Σ3 (111)[1-10] STGB in fcc Al by RPBE (remark: not checked against measurements) -> W_sep 1.47 J/m²
Σ = 11 (995)/(-3 -3 13) asymmetrical tilt boundary about the [1-10] axis in f.c.c. copper by DFT (PBEsol) (remark: not checked against measurements; the work of separation may be too high; may not be converged; may depend on the cell's size) -> W_sep 3.16 J/m²
(21-33) twin in hexagonal close-packed ruthenium by DFT (PBEsol) (remark: not checked against measurements) -> W_sep 5.20 J/m²
bcc W(110)/O (15.8 atoms/nm²)/bcc W(110) interface, listed from the bottom up, close-packed rows parallel by RPBE (remark: the same calculation in r2SCAN missed its lab check; an idealized interface) -> minimum work of separation 0.32 J/m²